Computed values

formula & space group & system & theory & remark & result \\
\hline
one Rh atom on defective free-standing monolayer 1H-MoS2 (a single V_S in the upper face) under 2% biaxial tension & - & - & HSE06+rVV10 on r²SCAN+rVV10 geometries & not checked against measurements & barrier to pass through the sheet from where it lands (from above) 3.23 eV; barrier to pass through the sheet from where it lands (from below) 1.38 eV \\
α-niobium hemicarbide & Pnma & r2SCAN structure, axes b < c < a & LAK + Boltzmann transport with a constant mean free path & the same calculation in r2SCAN missed its lab check & ordinary weak-field Hall coefficient at 295 K (negative if electron-like) (field along a) -12.6 ×10⁻¹⁰ m³/C; ordinary weak-field Hall coefficient at 295 K (negative if electron-like) (field along b) -19.9 ×10⁻¹⁰ m³/C; ordinary weak-field Hall coefficient at 295 K (negative if electron-like) (field along c) -10.1 ×10⁻¹⁰ m³/C; ordinary weak-field Hall coefficient at 295 K (negative if electron-like) (averaged over directions) -14.2 ×10⁻¹⁰ m³/C \\
tetragonal P42/nmc HfO2 with Ca substituting 3.12% of the cation sites and charge-compensating vacancies on 1.56% of the O sites & - & clamped to the polar phase's (001) plane at -3% biaxial strain, in its own lowest orientation, one quasi-random Hf31CaO63 cell & r²SCAN+rVV10 & not checked against measurements & shortest edge of the pseudocubic cell 4.871 Å; middle edge of the pseudocubic cell 5.078 Å; longest edge of the pseudocubic cell 5.220 Å \\
aqueous oxidation of the Si-H bond of SiH(SiH3)2-H (a cluster model of silicon) by H2O2 with NH3 & - & 3 further explicit waters, etchant at 1 mol/L, its parts already together, an alternative to the lowest path found, one-step oxidation & LC-ωPBE-D3(BJ)/SMD//B3LYP-D4 & this method missed its lab check & Gibbs energy barrier at 25 °C (largest rise from the reactants or any minimum reached first) 135.8 kJ/mol \\